{"formula": "a-InGaZnO₄ obtained at a quenching rate of 270 K ps⁻¹", "case": "H atom (neighbours Ga at 1.71 Å (which has 4 O), In at 1.97 Å (5 O); nearest O at 2.42 and 2.52 Å) at an O vacancy holding one H (charge +1; as H on metal; the missing O was bonded to 2 In and 2 Ga; nearest metals Ga at 1.8 Å, In at 2.1 Å, Ga at 2.3 Å, In at 2.5 Å and In at 3.6 Å)", "xc": "HSE06 on r2SCAN geometries", "remark": "such values missed their lab check, which had only other elements; a learned potential made the glass", "quadrupole coupling C_Q of ²H [MHz]": 0.076, "field-gradient asymmetry η": 0.04}